Simulation summary

crystal & case & method & result \\
\hline
180° domain boundary on (10-10) in wurtzite ZnO & m-plane IDB*, +1% basal-plane biaxial strain & r2SCAN+rVV10 & mean Zn bond length in the bulk-like region of a domain 1.974 Å; mean Zn bond length at the domain wall 1.973 Å; mean bond length lav of Zn at the top of the barrier to domain-wall motion 1.990 Å \\
180° domain boundary on (10-10) in wurtzite Zn0.917Cd0.083O & IDB*-type inversion domain wall (zigzag), one random occupation of a 216-site cell & r2SCAN+rVV10 & mean Zn bond length in the bulk-like region of a domain 1.970 Å; mean Cd bond length in the bulk-like region of a domain 2.166 Å; mean Zn bond length at the domain wall 1.968 Å; mean Cd bond length at the domain wall 2.172 Å \\
the 180° domain wall on (11-20) in wurtzite Zn0.917Mg0.083O & the armchair inversion boundary, one random arrangement of 240 sites & r2SCAN+rVV10 & mean Zn bond length in the bulk-like region of a domain 1.968 Å; mean Mg bond length in the bulk-like region of a domain 1.958 Å; mean Zn bond length at the domain wall 1.966 Å; mean Mg bond length at the domain wall 1.956 Å \\
180° domain boundary on (11-20) in wurtzite Zn0.917Cd0.083O & armchair 180° wall, one random site decoration, 240 sites & r2SCAN+rVV10 & mean Zn bond length in the bulk-like region of a domain 1.970 Å; mean Cd bond length in the bulk-like region of a domain 2.165 Å; mean Zn bond length at the domain wall 1.968 Å; mean Cd bond length at the domain wall 2.167 Å \\
180° domain boundary on (10-10) in wurtzite Zn0.917Ca0.083O & IDB*-type inversion domain wall (zigzag), one random occupation of a 216-site cell & r2SCAN+rVV10 & mean Zn bond length in the bulk-like region of a domain 1.971 Å; mean Ca bond length in the bulk-like region of a domain 2.195 Å; mean Zn bond length at the domain wall 1.971 Å; mean Ca bond length at the domain wall 2.264 Å \\